In2Ga2SSe3 (space group P3m1), under +1% of biaxial strain in the (0001) plane (on the ordered crystal's own axes) | HSE03 | calculated largest spacing between adjacent energy levels near the Fermi level 0.802 eV | calculated occupied-unoccupied gap 0.802 eV
monoclinic Ga3InO6 (space group Cm), neutral oxygen vacancy defect (Vac_O) (site 2 of 6), 30-atom cell | RPBE | calculated largest spacing between adjacent energy levels near the Fermi level 2.270 eV | calculated occupied-unoccupied gap 2.270 eV [observed: (In0.25Ga0.75)2O3 (alloy): band gap 4.55 eV (PLD film)]
trigonal S7SeW4 (space group P3m1) | r²SCAN+D3(BJ) | calculated largest spacing between adjacent energy levels near the Fermi level 0.854 eV | calculated occupied-unoccupied gap 0.854 eV
GeSi5N8 (space group Pm) | PBE0@PBE | calculated largest spacing between adjacent energy levels near the Fermi level 6.317 eV | calculated occupied-unoccupied gap 6.317 eV
tetragonal HINaRb (space group P4mm) | PW91 | calculated largest spacing between adjacent energy levels near the Fermi level 3.322 eV | calculated occupied-unoccupied gap 3.322 eV
monoclinic Cd2PbSe6Zn3 (space group Cm), neutral cadmium vacancy defect (Vac_Cd) (site 1 of 2), 36-atom cell | GGA-PBE | calculated largest spacing between adjacent energy levels near the Fermi level 1.066 eV | calculated occupied-unoccupied gap 0.000 eV
orthorhombic silicon carbide (space group Cmc21), boron-for-carbon substitution (B_C) (site 1 of 2), under +2% of biaxial strain in the (11-20) plane, 1 in 16 | PBEsol+D3 | calculated largest spacing between adjacent energy levels near the Fermi level 1.204 eV | calculated occupied-unoccupied gap 0.000 eV [observed: undoped SiC (hexagonal, P63mc): band gap 3.26 eV]
magnesium alanate, two-dimensional structure | GGA-PBEsol | calculated largest spacing between adjacent energy levels near the Fermi level 4.503 eV | calculated occupied-unoccupied gap 4.503 eV
Mg3ZnSe4 (space group R-3m) | GLLB-SC | calculated largest spacing between adjacent energy levels near the Fermi level 2.087 eV | calculated occupied-unoccupied gap 2.087 eV
orthorhombic Cl5INa6 (space group Cmmm), neutral sodium vacancy defect (Vac_Na) (site 1 of 4), 24-atom cell | HSE | calculated largest spacing between adjacent energy levels near the Fermi level 5.197 eV | calculated occupied-unoccupied gap 0.000 eV | net spin magnetisation per cell 1 Bohr magnetons | maximum local spin moment 0.246 Bohr magnetons
MgSiN2 (space group R3m) | RPBE | calculated largest spacing between adjacent energy levels near the Fermi level 1.571 eV | calculated occupied-unoccupied gap 1.571 eV [observed: MgSiN2 (Pna21): band gap 5.6 eV (X-ray emission and absorption)]
monoclinic AlGa5N6 (space group Cm), neutral nitrogen vacancy defect (Vac_N) (site 1 of 6), 36-atom cell | LDA | calculated largest spacing between adjacent energy levels near the Fermi level 2.291 eV | calculated occupied-unoccupied gap 0.000 eV
Ge3Si4 (space group R3m), P substituting for Si (site 3 of 8), 4.17% P | r²SCAN | calculated largest spacing between adjacent energy levels near the Fermi level 0.299 eV | calculated occupied-unoccupied gap 0.000 eV
trigonal C6Si5Sn (space group P3m1), boron-for-carbon substitution (B_C) (site 6 of 6), 1 in 24 | SCAN | calculated largest spacing between adjacent energy levels near the Fermi level 1.419 eV | calculated occupied-unoccupied gap 0.000 eV
orthorhombic AsGa3PSb (space group Imm2) | RPBE | calculated largest spacing between adjacent energy levels near the Fermi level 0.463 eV | calculated occupied-unoccupied gap 0.463 eV
trigonal Mg2O3Zn (space group P-3m1), under +1.2% of biaxial strain in the (0001) plane ({111} on the underlying cubic axes) | HSE06@PBE | calculated largest spacing between adjacent energy levels near the Fermi level 5.158 eV | calculated occupied-unoccupied gap 5.158 eV
cesium tin(IV) iodide double perovskite, germanium-for-tin substitution (Ge_Sn), 1 in 4 | GGA-PBE | calculated largest spacing between adjacent energy levels near the Fermi level 2.186 eV | calculated occupied-unoccupied gap 0.091 eV
demicheleite-(Br) (bismuth sulfobromide) (space group Pnma), tellurium-for-bromine substitution (Te_Br), 25% Te | HSE06+D3(BJ) | calculated largest spacing between adjacent energy levels near the Fermi level 0.855 eV | calculated occupied-unoccupied gap 0.000 eV | net spin magnetisation per cell 0.999 Bohr magnetons | maximum local spin moment 0.498 Bohr magnetons [observed: undoped BiSBr (SbSI type, Pnma): band gap 1.88 eV]
InHF2 (space group P4/mmm), Sn substituting for In, 1 in 8 | r²SCAN | calculated largest spacing between adjacent energy levels near the Fermi level 1.498 eV | calculated occupied-unoccupied gap 0.000 eV
monoclinic Ca2O5Sr3 (space group C2/m), neutral calcium-on-strontium antisite defect (Ca_Sr) (site 2 of 2), 30-atom cell | RPBE | calculated largest spacing between adjacent energy levels near the Fermi level 3.482 eV | calculated occupied-unoccupied gap 3.482 eV
tetragonal InN3Y2 (space group I4/mmm), neutral yttrium-on-indium antisite defect (Y_In), 30-atom cell | PBE0@PBE | calculated largest spacing between adjacent energy levels near the Fermi level 2.471 eV | calculated occupied-unoccupied gap 2.471 eV
monoclinic GeO8SiSn2 (space group P2) | HSE06@PBE | calculated largest spacing between adjacent energy levels near the Fermi level 4.014 eV | calculated occupied-unoccupied gap 4.014 eV
tetragonal F2H2KRb3 (space group I4/mmm), neutral fluorine vacancy defect (Vac_F), 32-atom cell | GGA-PBEsol | calculated largest spacing between adjacent energy levels near the Fermi level 2.080 eV | calculated occupied-unoccupied gap 0.550 eV
trigonal AsCaO6Sb (space group P312), neutral copper interstitial defect (Cu_i), 27-atom cell | RPBE | calculated largest spacing between adjacent energy levels near the Fermi level 0.715 eV | calculated occupied-unoccupied gap 0.000 eV